- Ba2LaSbO6 (R-3): PBEsol lattice constant a 6.114 Å, lattice constant c 14.73 Å, density 6.595 g/cm³, mean distance to the nearest neighbour 2.186 Å, shortest distance from O to its first shell of neighbours 2.008 Å, longest distance from O to its first shell of neighbours 2.008 Å
- HfPdMn (I4mm, #107): HSE06 calculated band gap 0.0 eV
- TiSi (Cmmm, #65): PBEsol transverse speed of sound in a polycrystal 3.570 km/s, elastic Debye temperature 492.3 K
- Ni4Al (I4/m, #87): MS-PBEl formation energy -0.3 eV/atom
- Fe2Te (Cmcm, #63): HSE06 density of states within about 0.2 eV of the Fermi level 0.319 states/eV per atom, spin polarisation near the Fermi level 5.68 %, largest spin moment on one atom 3.031 μB
- Co2C (Pnnm, #58), uniaxially strained by -0.8% along [001]: MVS density of states within about 0.2 eV of the Fermi level 0.947 states/eV per atom
- CoTiN2 (P3m1): PBEsol+DMFT calculated band gap 0.0 eV
- BeCo2Si (P4/mmm, #123): LDA lowest optical phonon at the zone centre (negative if imaginary) 201.2 cm⁻¹
- cubic PbTiO3: GW (G0W0@PBE) calculated smallest direct gap 3.074 eV
- Zr6RuS (P-1, #2): MACE-MPA-0 (machine-learned potential) lowest optical phonon at the zone centre (negative if imaginary) 49.19 cm⁻¹
- Co3Ni3Pt2 (R3m, #160): PBEsol volume 12 Å³/atom
- Sr2CdBi2 (Cmc21, #36): r2SCAN shear modulus (Hill average) 17.60 GPa, Young's modulus (Hill average) 44.21 GPa, Poisson's ratio (Hill average) 0.256, longitudinal speed of sound in a polycrystal 2.860 km/s, transverse speed of sound in a polycrystal 1.639 km/s
- C52H46O4 (P-1, #2), 2 GPa: rVV10 (remark: without LO-TO splitting) highest zone-center phonon 3186 cm-1
- ordered ScTe0.5S0.5 (P4/mmm, #123): r2SCAN elastic constant C13 23.04 GPa, elastic constant C33 197.5 GPa, elastic constant C44 20.73 GPa, Poisson's ratio (Hill average) 0.290, longitudinal speed of sound in a polycrystal 5.295 km/s, transverse speed of sound in a polycrystal 2.882 km/s
- C6H17BiN2O5 (P-1, #2): PBEsol+D3(BJ) (remark: doubtful: it includes the strain energy of another functional's geometry) formation energy -0.4 eV/atom
- MgNi2Ga (P4/mmm, #123): r2SCAN density 6.837 g/cm³, mean distance to the nearest neighbour 2.508 Å
- HfZr2TiO8 (C222, #21), ε_biax = +3% in the (010) plane, all other strains zero: evGW@r2SCAN calculated smallest direct gap 5.562 eV
- Ag2Cu7 (P-31m, #162): PBEsol+SOC calculated band gap 0.0 eV
- HfTa2NbC3 (R3m): SevenNet-l3i5 (machine-learned potential) formation energy -0.6 eV/atom
- Ga8P4As3Sb (P3m1): MS0 median energy of the optical transitions 4.385 eV
- SnSeO (P31), +1% biaxial strain in the (0001) plane: B1WC calculated band gap 2.0 eV
- K3ScH2F4 (C2/m, #12): HSE06+BSE binding energy of the lowest direct exciton 2.592 eV, energy of the lowest bright exciton 2.786 eV, refractive index at 589 nm with excitons 1.678
- BaSrCaRuO6 (F-43m, #216): HSE06 (remark: not the ground state) density of states within about 0.2 eV of the Fermi level 0.374 states/eV per atom, spin polarisation near the Fermi level 100 %, largest spin moment on one atom 1.288 μB
- Cs2Sr2PAs (P4mm): rMS-RPBEl formation energy -0.8 eV/atom